Simulation summary

Task: estimate the DFT-HSE06 result for CuRh2Hf (space group P4/mmm, tetragonal).
Answer: elastic Debye temperature 366.4 K

Q: What does SevenNet-l3i5 (machine-learned potential) give for Hf4N4SO (space group Cmmm, orthorhombic)?
A: The elastic Debye temperature is 262.1 K.

Q: What does PET-OMAD-S (machine-learned potential) give for GaTiN2 (space group P4/mmm, tetragonal)?
A: The elastic Debye temperature is 775.5 K.

Task: estimate the DFT (LDA) result for PbGe2Br6 (space group C2/m, monoclinic) (remark: doubtful: it relaxed to a cell whose proportions differ from the given one's by over 8%).
Answer: elastic Debye temperature 110.9 K

Q: What does DFT-PBEsol give for ScCaSe2 (space group P4/mmm, tetragonal)?
A: The elastic Debye temperature is 365.7 K.

Task: estimate the DFT-PBEsol result for ScYGe2O7 (space group C2, monoclinic).
Answer: elastic Debye temperature 419.8 K

Task: estimate the DFT-PBEsol result for MgSrNBr (space group R-3m, rhombohedral).
Answer: elastic Debye temperature 334.4 K

Q: What does DFT-PBEsol give for GaZnPdCa (space group R3m, rhombohedral)?
A: The elastic Debye temperature is 270.1 K.

Task: estimate the DFT-PBEsol result for HfLa2MgO6 (space group C2/m, monoclinic).
Answer: elastic Debye temperature 445.4 K

Q: What does DFT-r2SCAN give for InBPAs (space group P3m1)?
A: The elastic Debye temperature is 395.7 K.

Task: estimate the DFT-PBEsol result for AlNaSe2 (space group P-3m1, trigonal).
Answer: elastic Debye temperature 327.5 K

Q: What does DFT-PBEsol give for Na2ScSbSe4 (space group P2/m)?
A: The elastic Debye temperature is 273.6 K.

Task: estimate the DFT-PBEsol result for BiCaSrI (space group R3m, rhombohedral).
Answer: elastic Debye temperature 159.6 K

Task: estimate the DFT-PBEsol result for GaMo2C (space group P-6m2, hexagonal).
Answer: elastic Debye temperature 539.2 K

Task: estimate the DFT-PBEsol result for HfNb2TiC4 (space group P2/m).
Answer: elastic Debye temperature 723.0 K

Task: estimate the PET-MAD-S 1.6 (machine-learned potential) result for ordered AlP0.8Sb0.2 (space group Imm2, orthorhombic).
Answer: elastic Debye temperature 450.7 K